## amorphous SiO2/largely crystalline HfO2 with an oxide layer of 50% Dy and 50% Nd
DFT (r2SCAN) results
remark: a learned potential made the glass
shift in threshold voltage: -0.592 V
extra thickness: 2.647 angstrom
formation energy E_f per cation (crystalline oxide reference): -0.237 eV

## a-SiO2/largely crystalline HfO2 with a dipole layer of mixed oxide, 75% Zr plus 25% Y
DFT (r2SCAN) results
remark: a learned potential made the glass
shift in threshold voltage: -0.120 V
extra thickness: 2.664 angstrom
formation energy E_f per cation (crystalline oxide reference): 0.325 eV

## amorphous SiO2/largely crystalline HfO2 with an oxide layer of 50% Pr and 50% Zr
DFT (r2SCAN) results
remark: a learned potential made the glass
shift in threshold voltage: -0.477 V
extra thickness: 2.727 angstrom
formation energy E_f per cation (crystalline oxide reference): -0.121 eV

## a-SiO2/largely crystalline HfO2 with a dipole layer of mixed oxide, 75% Ge plus 25% Gd
DFT (r2SCAN) results
remark: a learned potential made the glass
shift in threshold voltage: -0.176 V
extra thickness: 2.693 angstrom
formation energy E_f per cation (crystalline oxide reference): 0.174 eV